Computed values

## low-density non-crystalline InGaZnO4 (mass density 4.75 g/cm³), O atom (bonded to 1 Ga and 2 Zn; 2.62 Å from the defect) at an O vacancy (charge +2; the missing O was bonded to 2 In and 2 Zn; nearest metals Zn at 1.9 Å, Zn at 2.3 Å, In at 2.3 Å, In at 3.0 Å and Zn at 3.3 Å)
HSE06 on r2SCAN geometries results
remark: such values missed their lab check; a learned potential made the glass; the structure isn't a minimum in HSE06; includes a lasting rearrangement of the glass
quadrupole coupling C_Q of ¹⁷O: 5.72 MHz